Simulation summary

monoclinic Hf2TiNiSi4 (hafnium titanium nickel silicide) [#6] / PBEsol / average DOS within approximately ±0.4 eV of the Fermi level 0.523 states/eV per atom / energy of mixing ΔE_mix (reference states: Ti3NiSi4 and Hf3NiSi4, both in space group Pm) 17.30 meV/atom
trigonal ZrTa2C3 (zirconium tantalum carbide) [#164], neutral missing tantalum atom, 24-atom cell / PBE / average DOS within approximately ±0.4 eV of the Fermi level 0.260 states/eV per atom
NaYAsBr [P4/mmm], neutral Y interstitial, 32-atom cell / TPSS / average DOS within approximately ±0.4 eV of the Fermi level 0.197 states/eV per atom
TiSnSe2S2, sheet / PBEsol / average DOS within approximately ±0.4 eV of the Fermi level 0.272 states/eV per atom
monoclinic ZrTi2SnS8 (zirconium titanium tin sulfide) [#12] / r2SCAN+rVV10 / average DOS within approximately ±0.4 eV of the Fermi level 0.084 states/eV per atom
hexagonal VSiC2 [#186], neutral antisite silicon on the carbon sublattice (next to 3 Si and 1 V), 32-atom cell / PBEsol / average DOS within approximately ±0.4 eV of the Fermi level 0.535 states/eV per atom
orthorhombic ordered Ba0.5Ca0.5MgZn [#38] / PBE / average DOS within approximately ±0.4 eV of the Fermi level 0.653 states/eV per atom
rhombohedral PbSnSe2Te [#160], neutral missing lead atom, 35-atom cell / r2SCAN / average DOS within approximately ±0.4 eV of the Fermi level 0.428 states/eV per atom
hexagonal Nb2CP [#194], scandium at the niobium position, 1 in 16 / r2SCAN / average DOS within approximately ±0.4 eV of the Fermi level 0.297 states/eV per atom
cubic Mo-Re compound Mo3Re [#223] / PBE / average DOS within approximately ±0.4 eV of the Fermi level 0.816 states/eV per atom
trigonal Hf2NbZr3C3N3 [#157] / PBE / average DOS within approximately ±0.4 eV of the Fermi level 0.312 states/eV per atom / arithmetic mean of the Voigt and Reuss shear moduli 138.3 GPa / VRH Young's modulus 347.8 GPa / highest Γ-point phonon frequency of the simulation cell 681.2 cm⁻¹ / energy of mixing ΔE_mix (reference states: HfZrCN and NbZrCN, both in space group P3m1) 7.494 meV/atom
orthorhombic PtSi [#62], neutral antisite silicon on the platinum sublattice, 32-atom cell / PBEsol / average DOS within approximately ±0.4 eV of the Fermi level 0.285 states/eV per atom
Ta3Nb4VC5N3 [Cm] / r2SCAN / average DOS within approximately ±0.4 eV of the Fermi level 0.564 states/eV per atom / energy of mixing ΔE_mix (reference states: Ta3Nb4VN8 and Ta3Nb4VC8, both in space group Cm) -14.46 meV/atom
orthorhombic NbW2ReS8 (niobium tungsten rhenium sulfide) [#25] / rev-vdW-DF2 / average DOS within approximately ±0.4 eV of the Fermi level 0.371 states/eV per atom
monoclinic CuCrBr4 (copper chromium bromide) [#10], sulfur at the bromine position (next to 1 Cr and 2 Cu), 1 in 16 / rVV10 / average DOS within approximately ±0.4 eV of the Fermi level 0.459 states/eV per atom / spin polarisation of the electronic states near the Fermi level 65.99 % / total magnetization of the cell 11 μB / maximum spin magnetic moment on a single atom 2.835 μB
rutile VO2 [#136], neutral missing oxygen atom, 24-atom cell / LAK / average DOS within approximately ±0.4 eV of the Fermi level 0.344 states/eV per atom / spin polarisation of the electronic states near the Fermi level 98.00 % / maximum spin magnetic moment on a single atom 1.434 μB
cubic V-W compound VW [#221] / r2SCAN / average DOS within approximately ±0.4 eV of the Fermi level 0.774 states/eV per atom / direction-averaged Drude plasma frequency 7.791 eV / directionally averaged resistivity–mean free path product 5.666 10⁻¹⁶ Ω m²
trigonal HfVS4 (hafnium vanadium sulfide) [#164], tantalum at the hafnium position, 1 in 4 / PBE+D3(BJ) / average DOS within approximately ±0.4 eV of the Fermi level 0.448 states/eV per atom / spin polarisation of the electronic states near the Fermi level 54.84 % / total magnetization of the cell 4.179 μB / maximum spin magnetic moment on a single atom 1.068 μB
trigonal Au-Cu-Sn compound AuCuSn2 [#156], neutral antisite copper on the tin sublattice (site 4 of 6), 36-atom cell / PBEsol / average DOS within approximately ±0.4 eV of the Fermi level 0.351 states/eV per atom
HfAl3 [C2/m] / PBE / average DOS within approximately ±0.4 eV of the Fermi level 0.264 states/eV per atom
Fe6CoPtPd2Ni2 [Cm] / r2SCAN / average DOS within approximately ±0.4 eV of the Fermi level 0.657 states/eV per atom / spin polarisation of the electronic states near the Fermi level -61.94 % / maximum spin magnetic moment on a single atom 3.098 μB
HfZrN2 [P-6m2], O substituting for N, under -1.2% of biaxial strain in the (0001) plane, 25% O / LDA / average DOS within approximately ±0.4 eV of the Fermi level 0.293 states/eV per atom
rhombohedral Ti4C3N [#166], neutral missing carbon atom (site 2 of 2), 32-atom cell / PBEsol / average DOS within approximately ±0.4 eV of the Fermi level 0.280 states/eV per atom
InBP2 [R3m], Si substituting for P (4-fold site), 1 in 14 / vdW-DF / average DOS within approximately ±0.4 eV of the Fermi level 0.163 states/eV per atom